DFT results

Within B2GP-PLYP-D3(BJ)//ωB97X-D3(BJ), the gas-phase ion-pair formation e⁻ + SiH3F → SiH2F⁺ + H⁻ + e⁻ (remark: not checked against measurements) is found to have a thermodynamic energy threshold E_thr at 0 K of 11.43 eV. Within r2SCAN-D4//ωB97X-D3(BJ), ion-pair production in the gas phase (e + SiHClBrI → SiClBrI⁺ + H⁻ + e) (remark: not checked against measurements) is found to have a thermodynamic energy threshold E_thr at 0 K of 10.44 eV. the gas-phase dissociative electron attachment e⁻ + GeMe3(NH2) → GeMe2(NH2) + CH3⁻ was studied in r2SCAN-D4//ωB97X-D3(BJ) (remark: not checked against measurements), where its thermodynamic energy threshold E_thr at 0 K equals 3.15 eV. the gas-phase dissociative electron attachment e⁻ + GaCl2(Me-amd) → GaCl2 + Me-amd⁻ (Me-amd: N,N'-dimethylacetamidinato) was studied in r2SCAN-D4//ωB97X-D3(BJ) (remark: not checked against measurements), where its thermodynamic energy threshold E_thr at 0 K equals 2.34 eV.